[r2SCAN] amorphous InGaZnO₄ with a low mass density of 4.75 g cm⁻³, O atom (bonded to 4 Zn; 3.71 Å from the defect) at an O vacancy holding two H (charge +2; as one H on metal and a hydroxyl; the missing O was bonded to 1 In and 3 Zn; nearest metals Zn at 1.9 Å, In at 1.9 Å, Zn at 2.0 Å, Zn at 3.1 Å and Zn at 3.2 Å) (remark: not checked against measurements; a learned potential made the glass; without the cell's charged background, about 0.2 eV higher per unit of positive charge; with the core hole its sign may differ): O 1s XPS binding energy shift (initial-state approximation) referenced to the mean of all O sites in the defect-free film = 0.33 eV, O 1s binding energy shift without final-state effects, relative to the same atom in the absence of the defect = 0.31 eV